DFT results

Calculations on the band of the Si-O stretch of OH bonded to Si (mixed with the bend of OH bonded to Si; motion of the slab's own bonds; the 2nd highest in wavenumber of 3 such; one mode per cell) at the reacting site after the step O-H* + SiMe3Cl → O-SiMe3* + HCl on amorphous SiO₂ with 4.1 OH/nm² (in-plane cell area of 1.5 nm²) with r2SCAN+rVV10 (remark: such values missed their lab check in r2SCAN+rVV10; one small patch, and a learned potential made the glass; the product may have lower forms) yield a harmonic wavenumber of 993 cm-1.